Computed values

r2SCAN+rVV10//rev-vdW-DF2 predicts that the reaction CH3OH* → CH3O* + H* on Ru(0001) precovered with 11.8 F per nm² (1.02 nm² cell) (remark: the same calculation in rev-vdW-DF2 missed its lab check on clean surfaces' barriers; the barrier may be too high, as the path starts above the reactants' lowest state) has an ETS − EIS, with the adsorbed reactant as initial state of 2.22 eV, a reverse activation energy relative to the separately adsorbed products of 1.40 eV, a transition-state energy referenced to the vapor-phase reactant of 0.71 eV and a transition-state energy relative to that on the clean surface, both referenced to the gas phase of 0.83 eV.